Calculated properties

Task: estimate the PBEsol on rescaled r2SCAN geometries (VASP) result for interstitial Fe at the coherent twin boundary on (111) in Ge (space group Fd-3m) (charge 0, relative to its lowest site in the bulk) (remark: not checked against measurements).
Answer: site energy ΔE for 6-fold Ge coordination, 0.0 Å from the central plane of the planar defect -0.173 eV

Task: estimate the r2SCAN (VASP) result for Ge substituting for Si at the (0001) single Shockley-type stacking fault, (3,1) in Zhdanov notation, in silicon carbide (space group No. 186) (4H crystal, Zhdanov numbers ordered toward the Si face, Q = 0, vs. the same defect on a hexagonal bulk site) (remark: not checked against measurements).
Answer: site energy E_site in cubic (ABC) stacking at a distance of 0.9 Å from the central plane of the fault in the anion-face direction 0.020 eV, site energy at 1.6 Å from the fault center toward the cation face (hexagonal stacking) 0.001 eV, site energy E_site in cubic (ABC) stacking at a distance of 3.5 Å from the central plane of the fault in the anion-face direction 0.032 eV, site energy at 4.1 Å from the fault center toward the cation face (hexagonal stacking) 0.012 eV and site energy E_site in cubic (ABC) stacking at a distance of 13.5 Å from the central plane of the fault in the anion-face direction 0.034 eV

Q: What does r2SCAN (VASP) give for P_As at the (110) APB in gallium arsenide (space group No. 216) (after in-plane rigid-body translation from the ideal structure, charge state 0, relative to the same site in the bulk) (remark: not checked against measurements; the reference site may not be converged)?
A: The segregation energy at a site with 1 arsenic and 3 gallium neighbours, 1.1 Å from the fault centre is 0.028 eV, the site energy ΔE for 4-fold Ga coordination, 3.0 Å from the central plane of the planar defect is -0.023 eV, the site energy ΔE for 4-fold Ga coordination, 5.0 Å from the central plane of the planar defect is 0.004 eV and the site energy ΔE for 4-fold Ga coordination, 7.0 Å from the central plane of the planar defect is -0.015 eV.

Q: What does r2SCAN (VASP) give for vacancy on the Al sublattice at the (111) intrinsic SF in aluminum (space group No. 225) (relative to the bulk site) (remark: not checked against measurements)?
A: The site energy ΔE in a hexagonal (ABA) stacking environment, 1.2 Å from the central plane of the planar defect is -0.053 eV, the relative energy of the site with local cubic stacking at a distance of 3.5 Å from the middle of the fault is -0.031 eV, the relative energy of the site with local cubic stacking at a distance of 5.8 Å from the middle of the fault is 0.015 eV and the relative energy of the site with local cubic stacking at a distance of 10.4 Å from the middle of the fault is -0.001 eV.

Q: What does r2SCAN (VASP) give for Sc on Ru's site at the intrinsic stacking fault on (111) in Ru (space group Fm-3m) (relative to its site in the bulk) (remark: not checked against measurements)?
A: The site energy ΔE in a hexagonal (ABA) stacking environment, 1.1 Å from the central plane of the planar defect is 0.455 eV, the relative energy of the site with local cubic stacking at a distance of 3.2 Å from the middle of the fault is 0.075 eV, the relative energy of the site with local cubic stacking at a distance of 5.4 Å from the middle of the fault is -0.113 eV and the relative energy of the site with local cubic stacking at a distance of 9.8 Å from the middle of the fault is -0.021 eV.

Q: What does PBEsol on rescaled r2SCAN geometries (VASP) give for Be_Ga at the (110) APB in gallium phosphide (space group No. 216) (after in-plane rigid-body translation from the ideal structure, charge state -1, relative to the same site in the bulk) (remark: not checked against measurements)?
A: The segregation energy at a site with 3 phosphorus and 1 gallium neighbours, 0.9 Å from the fault centre is 0.262 eV, the site energy ΔE for 4-fold P coordination, 2.9 Å from the central plane of the planar defect is 0.027 eV and the site energy ΔE for 4-fold P coordination, 4.9 Å from the central plane of the planar defect is -0.008 eV.

Task: estimate the PBEsol on rescaled r2SCAN geometries (VASP) result for Sn_N at the (111) intrinsic stacking fault in aluminum nitride (space group No. 216) (net charge -1, measured from its energy in the bulk on whichever side of the polar fault is lower in energy) (remark: not checked against measurements; uncertain by about 0.02 eV from the potential step across the fault).
Answer: segregation energy E_seg (negative if favourable) in locally hexagonal stacking, 0.3 Å from the fault centre on the anion-face side 0.592 eV, site energy at 2.2 Å from the fault center toward the cation face (hexagonal stacking) 0.589 eV and site energy E_site in cubic (ABC) stacking at a distance of 2.8 Å from the central plane of the fault in the anion-face direction 0.171 eV

Q: What does HSE06 on r2SCAN geometries (VASP) give for He in an interstitial site at the intrinsic (111) stacking fault in silicon (space group No. 227) (net charge 0, measured from its minimum-energy position in the bulk) (remark: not checked against measurements)?
A: The site energy ΔE for 6-fold Si coordination, 1.6 Å from the central plane of the planar defect is -0.323 eV.